Calculated properties

Calculations on wurtzite-structure ZnO with 12.5% cation-site occupancy by gallium and 6.25% charge-compensating metal-site vacancies (unstressed, one Zn39Ga6O48 SQS, +P to −P along the lowest unconstrained path located, 48 f.u. switched) with DFT (LDA) (remark: not checked against measurements) yield a ferroelectric switching energy barrier of 52.5 meV per formula unit. With HSE06 on r2SCAN+rVV10 geometries, we obtain for vacancy-compensated, anion-doped Pca2₁ HfO2 with C on 1.56% of anion sites and 1.56% of O sites empty (free of stress, Hf32CO62 per cell, easiest unconstrained route found for 180° polarization switching in 32 formula units) (remark: not checked against measurements) a ferroelectric switching energy barrier of 44.7 meV per formula unit. Calculations on (Mg, Ti)-codoped w-GaN with Mg on 16.7% and Ti on 16.7% of cation sites ((0001) film, -2% biaxial strain, Ga32Mg8Ti8N48 SQS cell, homogeneous polarization switching via the h-BN-like structure) with r2SCAN+rVV10 (remark: not checked against measurements) yield a ferroelectric switching energy barrier of 497.4 meV per formula unit, an energy of the switched state referenced to the as-built state, dopants staying on the same sites of 1.4 meV per formula unit and a switched charge density along c divided by two (P_s) of 136.0 μC/cm2. With HSE06 on r2SCAN+rVV10 geometries, we obtain for cation-codoped polar orthorhombic HfO2 containing Ca (3.12% of cation sites) and Mo (3.12% of cation sites) (zero stress, one Hf30CaMoO64 SQS supercell, coherent switching, oxygen moving across the cation planes, Pbcm pathway) (remark: not checked against measurements) a ferroelectric switching energy barrier of 187.6 meV per formula unit. With DFT-PBEsol, we obtain for polar Pca2₁ Hf0.5Zr0.5O2 containing Ba on 3.12% of cation sites together with compensating O-site vacancies on 1.56% of O sites ((001) film, in-plane biaxial strain -2%, a single quasi-random Zr16Hf15BaO63 configuration, best (lowest) unconstrained path found for reversing P in 32 f.u.) (remark: not checked against measurements) a ferroelectric switching energy barrier of 28.1 meV per formula unit. With DFT (LDA), we obtain for wurtzite AlN with Ca on 8.33% of the cation sites and Hf on 8.33% of the cation sites ((0001) film at -2% biaxial strain, one quasi-random Al40Ca4Hf4N48 cell, lowest unconstrained path found for polarization reversal in 48 formula units) (remark: not checked against measurements) a ferroelectric switching energy barrier of 80.6 meV per formula unit. With HSE06 on r2SCAN+rVV10 geometries, we obtain for Nb/N co-substituted polar orthorhombic ZrO2, Nb at 6.25% of the cation sublattice and N at 3.12% of the anion sublattice (unstressed, one Zr30Nb2O62N2 SQS, +P to −P along the lowest unconstrained path located, 32 f.u. switched) (remark: not checked against measurements; its saddle is one of uniform reversal) a ferroelectric switching energy barrier of 34.5 meV per formula unit. Calculations on wurtzite Zn0.67Mg0.33O:Li (4.17% of cation sites) with compensating O vacancies (2.08% of O sites) (no applied stress, one quasirandom Zn30Mg16Li2O47 supercell, single-domain homogeneous reversal by way of the h-BN-type structure) with HSE06 on r2SCAN+rVV10 geometries (remark: not checked against measurements) yield a ferroelectric switching energy barrier of 54.7 meV per formula unit.